Simulation summary

amorphous InGaZnO4 of low density (5.53 g/cm³), O atom (bonded to 2 In, 1 Ga and 1 Zn; 3.61 Å from the defect) at an O vacancy (charge +2; the missing O was bonded to 2 In and 1 Ga; nearest metals In at 2.4 Å, In at 2.5 Å, Ga at 2.9 Å, Ga at 3.0 Å and Zn at 3.1 Å) / LAK on r2SCAN geometries (remark: such values missed their lab check; a learned potential made the glass) / quadrupole coupling C_Q of ¹⁷O: 3.01 MHz
the gas-phase ion-pair formation e⁻ + NiCl(NH2) → NiCl⁺ + NH2⁻ + e⁻ / CCSD(T)//ωB97X-D3(BJ) (remark: not checked against measurements) / thermochemical threshold energy at 0 K: 11.74 eV
Ru(0001), with a full layer of H in fcc hollows, surface Ru atom (bonded to 4 H and 9 Ru; 0.1 Å above the adsorbate-free surface's top heavy atom) beside intact adsorbed NH, coverage 0.99 per nm² / r2SCAN on r2SCAN+rVV10 geometries (remark: at best metastable, as a reacted form is lower; a bond of the surface opens) / Bader charge of Ru (ground state): 0.19 e / Bader charge of Ru (with the core hole, counting its charge): -0.16 e
amorphous multicomponent oxide with In, Ga and Zn cations in a mole ratio of 1:3:6, H atom (of a hydroxyl; nearest O at 0.966 and 2.34 Å; its O has Ga at 1.93 Å (which has 5 O), Zn at 1.93 Å (4 O)) at interstitial H (charge -1; as a hydroxyl; nearest metals Zn at 2.4 Å, Ga at 2.4 Å, Zn at 2.6 Å, Ga at 2.9 Å and Zn at 3.2 Å) / DFT-r2SCAN (remark: such values missed their lab check, which had only other elements; a learned potential made the glass; it may ionize in a larger cell; metals trap two of the electrons, and in HSE06 such forms are almost never as stable as charge +1) / quadrupole coupling C_Q of ²H: 0.296 MHz / field-gradient asymmetry η: 0.08
amorphous multicomponent oxide with In, Ga and Zn cations in a mole ratio of 10:1:1, O atom (bonded to 4 In; 3.01 Å from the defect) at an O vacancy (charge +2; the missing O was bonded to 3 In; nearest metals In at 1.7 Å, In at 2.3 Å, In at 2.4 Å, In at 3.1 Å and In at 3.3 Å) / HSE06 on r2SCAN geometries (remark: such values missed their lab check; a learned potential made the glass; includes a lasting rearrangement of the glass; the sign means little, as η is near 1) / quadrupole coupling C_Q of ¹⁷O: 2.70 MHz
tricarbonyl(2,3-dimethylbutadiene)ruthenium adsorbed on Si(100)-(2×1), with one H on each dimer atom, coverage 0.85 per nm², intact / rev-vdW-DF2//r2SCAN+rVV10 (remark: not checked against measurements) / adsorption energy (negative if bound): -0.52 eV
zircon-type HfSiO4, oxygen divacancy, most stable configuration of each charge state / DFT-r2SCAN (remark: the supercell may bias an open shell's anisotropy; not checked against measurements) / lowest principal value of the elastic dipole (positive if it expands the crystal) (charge +1, Fermi level at the valence band top): -10.4 eV / middle principal value of the elastic dipole (positive if it expands the crystal) (charge +1, Fermi level at the valence band top): -5.4 eV / highest principal value of the elastic dipole (positive if it expands the crystal) (charge +1, Fermi level at the valence band top): -0.1 eV
pseudomorphic Ta on Pt(111) / r2SCAN+rVV10 (remark: this method missed its lab check on wetting; the slab's magnetism may be an artefact) / energy per atom to add monolayer 1 from the unstrained bulk metal (negative if it wets): -0.05 eV / energy per atom to add monolayer 2 from the unstrained bulk metal: -0.02 eV / energy per atom to add monolayer 3 from the unstrained bulk metal: 0.27 eV / change in surface energy from the first monolayer, against the bulk metal: -0.11 J/m² / binding energy per atom of the first monolayer against free atoms (positive if bound): 8.35 eV / energy per atom to bury the first monolayer under the substrate's top layer: -1.46 eV
gas-phase dissociative ionization e⁻ + Ta(allyl)Cl4 → TaCl4 + allyl⁺ + 2 e⁻ / r2SCAN-D4//ωB97X-D3(BJ) (remark: not checked against measurements) / thermochemical threshold energy at 0 K: 10.04 eV
monoclinic HfO2 (space group P2_1/c), Hf self-interstitial, charge +1, spin 1/2, about C1 symmetry, nucleus: Hf with 7 O at 2.11 to 2.47 Å and 2 Hf at 2.56 to 2.72 Å, part of the defect and with the most spin / DFT-HSE06 / net spin on the atom (in its Voronoi cell): 0.346 electrons / net s spin on the atom (in its PAW sphere): 0.006 electrons / net p spin on the atom (in its PAW sphere): 0.010 electrons / net d spin on the atom (in its PAW sphere): 0.252 electrons
wurtzite ZnO with 8.33% Li and 8.33% B on the cation sublattice, fully relaxed, single Zn40Li4B4O48 SQS / DFT-PBEsol (remark: not checked against measurements) / static permittivity perpendicular to c (at fixed strain): 10.35 / static permittivity along c (at fixed strain): 10.48
interstitial O in amorphous In-Zn-O with an In/Zn atomic ratio of 1/1, at a site where it rests at charge 0 as a peroxide ion, with O bonded to Zn at 1.99 Å, Zn at 2.16 Å, In at 2.21 Å, and O bonded to Zn at 2.12 Å, Zn at 2.19 Å, In at 2.30 Å, Fermi level at the conduction band minimum, against ½O2 / DD-PBE0 (remark: a learned potential made the glass; not checked against measurements, and a related check on crystals missed; a single hole may be bound too weakly; one site in one model) / formation energy (charge -1): 0.39 eV
gas-phase conversion of SnCl4 to Sn(SiH3)Cl3 via silylation by Si2H6 with release of SiH3Cl / CCSD(T)//ωB97X-D3(BJ) (remark: not checked against measurements; its basis overbinds saddles with such heavy atoms, so the barrier is probably too low) / activation enthalpy at 298 K (from separated reactants, singlet path): 178.5 kJ/mol
SiOCH, modeled as methylated amorphous SiO2 with 2.8 Si-CH3 and 1.4 OH per nm², phenol adsorbed, A = 1.45 nm² per cell / r2SCAN+rVV10 (remark: one patch of a glass that a learned potential made; the slab may have a lower form) / shortest distance from the molecule's O to the surface's H: 1.91 Å / shortest distance from the molecule's H to the surface's O: 2.01 Å / net Bader charge of the adsorbed molecule: 0.02 e
SiO2 on 4H-SiC(11-20), O atom (bonded to 2 Si at 1.65 Å with an angle of 123°; 0.6 Å into the amorphous SiO2 from the interface) in a stack / HSE06 ΔSCF (remark: atoms' shifts narrowly missed their lab check; one small model of the interface) / core-level O 1s binding-energy shift (relative to the mean line inside the amorphous SiO2): -0.78 eV
gas-phase reaction Cu(nacnac)(py) → Cu(nacnac) + pyridine, nacnac: N,N'-dimethyl-2,4-pentanediiminato, py: pyridine / CCSD(T)//PBE0-D3(BJ) / bond dissociation enthalpy at 298 K: 91.2 kJ/mol